- Ni2Pt in P1: r²SCAN heat of formation -0.08 eV/atom